First-principles data

When K3SiH7 in C2/m is calculated with HSE06, the theoretical E_g is 3.50 eV. When C9H13Cl3N2O in P-1 is calculated with HSE06, the theoretical E_g is 4.20 eV. We ran r2SCAN on Hf4TaN4 in I4/m and found that its theoretical E_g is 0.00 eV. When Ce3Pm4YN8 in R-3m is calculated with r2SCAN (remark: 4f levels left out), the theoretical E_g is 0.00 eV. We ran HSE06 on MnSn2Br6 in C2/m and found that its theoretical E_g is 3.26 eV. When Sr2CrN3 in Cmcm is calculated with r2SCAN, the theoretical E_g is 0.00 eV. We ran HSE06 on CsAmCl6 in R-3m and found that its theoretical E_g is 1.34 eV. We ran r2SCAN on Pt13Zn3 in Amm2 and found that its theoretical E_g is 0.00 eV.